Calculated properties

According to vdW-DF-cx, Zn3Hg5SSe7 (space group R3m) has a formation energy of -0.36 eV atom⁻¹.

At the DFT (PBE) level, Ti4CN3 (space group Cmmm) shows a formation energy of -1.60 eV atom⁻¹.